clean Ru(0001) surface, reaction [C2H5O]* + HfCl4 → Cl* + [C2H5O]HfCl3 at a full inhibitor layer of ethanol (bound by EtOH → C2H5O* + ½ H2; 5.7 per nm²), 10 Pa gas pressure, 1.57 nm² cell | transition-state theory on r2SCAN+rVV10 (remark: not checked against measurements; a lower path may exist; from a constrained structure, not a true saddle; the top may be a constrained point on the way into the layer; with estimated vibrations) | log10 of the first-order pre-exponential factor for reaction of the adsorbed species in s⁻¹ at 250 °C: 12.1 | log10(k/s⁻¹) from the adsorbed state at 250 °C: 11.1
surface-fluorinated α-Al2O3(0001) having 15.3 bridge-bonded F/nm² and then taking up 5.8 HF/nm², removal of one surface atom as H2O(g), surface area of 1.37 nm² per cell | RPBE//r2SCAN+rVV10 (remark: not checked against measurements; a rebuilt layer, which a real surface needn't reach; an upper bound) | removal energy at the easiest site found, with any ligands taken from the surface: 1.14 eV
clean W(110) surface, reaction [S]* + HfCp2Cl2 → Cl* + [S]Hf(C5H5)2Cl* (HfCp2Cl2 = dichlorobis(cyclopentadienyl)hafnium) at a full inhibitor layer of butanethiol (bound by BuSH → C4H9* + S* + ½ H2; 2.7 per nm²), A = 1.48 nm² per cell | rev-vdW-DF2//r2SCAN+rVV10 (remark: not checked against measurements; from a constrained structure, not a true saddle) | ETS − E(separated reactants): 0.45 eV | activation energy Ea referenced to the adsorbed state: 1.24 eV
greenockite (CdS), As-for-S substitution | DD-RSH-CAM (remark: a further charge may be stable; this method missed its lab check) | maximum stable charge state, q_max: 5 e | lowest stable charge state: -1 e
surface dissociation step RhCl2* + * → RhCl* + Cl* on Al/Rh-terminated RhAl(110) | harmonic transition-state theory on optB88-vdW//rev-vdW-DF2 (remark: the same calculation in rev-vdW-DF2 missed its lab check on barriers) | log10(k1/s⁻¹), forward step, T = 200 °C: 9.6 | log10(k1/s⁻¹), forward step, T = 300 °C: 10.2 | log10(k1/s⁻¹), forward step, T = 400 °C: 10.6 | log₁₀(k_−1/s⁻¹), reverse step, per site with θ = 1 for each reacting adsorbate, T = 300 °C: 11.5
hydroxylated m-HfO2(-111) (2.3 terminal OH nm⁻², 2.3 bridging OH nm⁻²), reaction O-H* + Hf(OtBu)4 → O-Hf(OtBu)3* + tBuOH (first ligand exchange), A = 1.31 nm² per surface cell | RPBE//r2SCAN+rVV10 (remark: not checked against measurements) | E_ads before reaction (negative = bound): 1.78 eV | reaction energy with both reactants and products at infinite separation: 0.64 eV | best-site reaction energy including product desorption, from separated reactants to separated products (best of the sites found): 0.71 eV | reaction energy ΔE, separated reactants → adsorbed products (before desorption): 1.72 eV | desorption energy E_des (gaseous product): -1.08 eV
amorphous In-Ga-O with In:Ga = 3:1, In atom (bonded to 5 O and 1 H; to 5 O without the defect; 1.92 Å from the defect) at interstitial H (charge -1; as H on metal; nearest metals In at 1.8 Å, In at 1.9 Å, Ga at 2.8 Å, Ga at 3.2 Å and In at 3.5 Å) | LAK on r2SCAN geometries (remark: such values missed their lab check, which had only other elements; a learned potential made the glass; usually not the lowest form at this charge) | ¹¹⁵In quadrupolar coupling constant C_Q: 302 MHz
one calcium atom on free-standing monolayer 1H-MoS2 with a vacancy of one molybdenum and three of its sulfur neighbours (cut from the upper face), adatom binding site reached from the lower side | r2SCAN+rVV10 | QTAIM charge of Ca: 1.51 e | Ca magnetic moment (Hirshfeld): 0.00 μB | total magnetisation: 0 μB | d_min(Ca–S): 2.64 Å | d_min(Ca–Mo): 3.14 Å